Computed values

1. TaIrPtZn (space group I-4m2): r²SCAN density of electronic states g(E) within roughly 0.2 eV on either side of the Fermi level 0.179 states/eV per atom, average electron speed at the Fermi level 3.694 10⁵ m/s
2. ScZrRuCu (space group F-43m): HSE theoretical band gap 0.00 eV